DFT results

With ωB97X-D3(BJ), we obtain for the reactant complex (RC) of HN(CH3)2(g) + cyclo[NHSiH2NHSiH2](g) → CH3N(CH3)SiH2NHSiH2NH2(g) (singlet; second reactant: a molecular model of a silazane ring of two Si; surface modeled: silicon nitride) a distance between the H and N atoms whose bond is broken in the reaction of 1.01 Å, a MBO of the H–N bond that breaks in the reaction of 0.96, a distance between the Si and N atoms whose bond is broken in the reaction of 1.75 Å, a MBO of the Si–N bond that breaks in the reaction of 1.00, a H-N internuclear distance for the bond formed in going from reactants to products of 2.82 Å and a Mayer bond order of the H–N bond formed in the reaction of 0.00.
Calculations on the product complex of the gas-phase reaction Zr(N(CH3)2)4 + SiH3NHSiH3 → Zr(N(SiH3)2)(N(CH3)2)3 + HN(CH3)2 (singlet; second reactant: a molecular model of an imide bridge; surface modeled: silicon nitride) with ωB97X-D3(BJ) yield a H-N internuclear distance for the bond formed in going from reactants to products of 1.02 Å and a Mayer bond order of the H–N bond formed in the reaction of 0.93.
With ωB97X-D3(BJ), we obtain for the reactant complex of the gas-phase reaction Ru(chd)(CO)2 + SiH3NHSiH3 → RuH(N(SiH3)2)(chd)(CO)2 (singlet; second reactant: a molecular model of an imide bridge; surface modeled: silicon nitride; chd: 1,3-cyclohexadiene) a distance between the H and N atoms whose bond is broken in the reaction of 1.01 Å, a MBO of the H–N bond that breaks in the reaction of 0.91, a Ru-H internuclear distance for the bond formed in going from reactants to products of 4.38 Å, a Mayer bond order of the Ru–H bond formed in the reaction of 0.00, a Ru-N internuclear distance for the bond formed in going from reactants to products of 3.49 Å and a Mayer bond order of the Ru–N bond formed in the reaction of 0.00.
With ωB97X-D3(BJ), we obtain for the reactant complex of the gas-phase reaction Mo(CO)5 + SiH3NHSiH3 → MoH(N(SiH3)2)(CO)5 (singlet; second reactant: a molecular model of an imide bridge; surface modeled: silicon nitride) a distance between the H and N atoms whose bond is broken in the reaction of 1.02 Å, a MBO of the H–N bond that breaks in the reaction of 0.88, a Mo-H internuclear distance for the bond formed in going from reactants to products of 2.79 Å, a Mayer bond order of the Mo–H bond formed in the reaction of 0.04, a Mo-N internuclear distance for the bond formed in going from reactants to products of 2.38 Å and a Mayer bond order of the Mo–N bond formed in the reaction of 0.28.
Calculations on the transition state of the gas-phase addition MoO2I2 + NH3 → Mo(NH2O)(OH)I2 (triplet path, step 2 of 2) with ωB97X-D3(BJ) yield a distance between the H and N atoms whose bond is broken in the reaction of 1.17 Å, a MBO of the H–N bond that breaks in the reaction of 0.67, a H-O internuclear distance for the bond formed in going from reactants to products of 1.36 Å, a Mayer bond order of the H–O bond formed in the reaction of 0.33, a N-O internuclear distance for the bond formed in going from reactants to products of 1.40 Å and a Mayer bond order of the N–O bond formed in the reaction of 1.02.
With ωB97X-D3(BJ), we obtain for the reactant complex of the gas-phase reaction Si(CH3)3(N(CH3)2) + C6H5OH → Si(CH3)3(OC6H5) + HN(CH3)2 (singlet; second reactant: a molecular model of a phenolic hydroxyl; surface modeled: an oxidised carbon mask, or a resist) a H-N internuclear distance for the bond formed in going from reactants to products of 1.83 Å and a Mayer bond order of the H–N bond formed in the reaction of 0.07.
With ωB97X-D3(BJ), we obtain for the reactant complex of the gas-phase reaction Si(CH3)3(NHSi(CH3)3) + Si(OH)2(OSiH3)2 → Si(CH3)3(OSi(OH)(OSiH3)2) + Si(CH3)3(NH2) (singlet; second reactant: a molecular model of a geminal silanol; surface modeled: silica) a H-N internuclear distance for the bond formed in going from reactants to products of 1.83 Å and a Mayer bond order of the H–N bond formed in the reaction of 0.11.
Calculations on the gas-phase addition Mo((CH3)3CN)2(N(CH3)2)2 + NH3 → Mo((CH3)3CNH)((CH3)3CN)(N(CH3)2)2(NH2) with ωB97X-D3(BJ) yield a d(H–N) of the broken bond in the product of 3.79 Å, a Mayer's bond order for the ruptured hydrogen-nitrogen bond in the reaction product of 0.00, a product Mo-N bond length (bond formed by the reaction) of 1.97 Å, a Mayer bond order of the product's new molybdenum–nitrogen bond of 1.17, a product H-N bond length (bond formed by the reaction) of 1.01 Å and a Mayer bond order of the product's new hydrogen–nitrogen bond of 0.93.
With ωB97X-D3(BJ), we obtain for the product complex of the gas-phase reaction Si(CH3)2(N(CH3)2)2 + B(OH)(OSiH3)2 → Si(CH3)2(N(CH3)2)(OB(OSiH3)2) + HN(CH3)2 (singlet; second reactant: a molecular model of boron's hydroxyl; surface modeled: silica) a H-N internuclear distance for the bond formed in going from reactants to products of 1.03 Å and a Mayer bond order of the H–N bond formed in the reaction of 0.89.
Calculations on the transition state of the gas-phase reaction CoCp(CO) + Si(NH2)4 → CoH(NHSi(NH2)3)Cp(CO) (singlet path; second reactant: a molecular model of an amino group; surface modeled: silicon nitride) with ωB97X-D3(BJ) yield a length of the H-N bond being cleaved of 1.58 Å, a breaking-bond H-N MBO of 0.22, a bond-forming Co···H distance of 1.45 Å, a MBO(Co···H) for the bond being formed of 0.67, a bond-forming Co···N distance of 1.92 Å and a MBO(Co···N) for the bond being formed of 0.67.
Calculations on the transition state of the gas-phase reaction Si(CH3)2(N(CH3)2)2 + Si(NH2)4 → Si(CH3)2(N(CH3)2)(NHSi(NH2)3) + HN(CH3)2 (singlet path; second reactant: a molecular model of an amino group; surface modeled: silicon nitride) with ωB97X-D3(BJ) yield a bond-forming H···N distance of 1.10 Å and a MBO(H···N) for the bond being formed of 0.72.
With ωB97X-D3(BJ), we obtain for the formation of Nb((CH3)3CNH)(N(CH3)2)3(NH2) from Nb((CH3)3CN)(N(CH3)2)3 and NH3 in the gas phase a d(H–N) of the broken bond in the product of 2.46 Å, a Mayer's bond order for the ruptured hydrogen-nitrogen bond in the reaction product of 0.00, a product Nb-N bond length (bond formed by the reaction) of 2.01 Å, a Mayer bond order of the product's new niobium–nitrogen bond of 1.17, a product H-N bond length (bond formed by the reaction) of 1.01 Å and a Mayer bond order of the product's new hydrogen–nitrogen bond of 0.94.